First-principles data

Crystal & Symmetry & System & measured & Theory & Remark & Result \\
\hline
wurtzite ZnS & P63mc & - & band gap 3.91 eV (2H, 2 K, gap at Gamma) & EV93 & - & theoretical largest E$_g$ near the Fermi energy 2.930 eV; theoretical E$_{LUMO}$ − E$_{HOMO}$ 2.930 eV \\
CsVS$_2$O$_8$ & P-3 & neutral hydrogen interstitial, 36-atom supercell & - & hybrid DFT (HSE06) & doubtful & theoretical largest E$_g$ near the Fermi energy 1.533 eV \\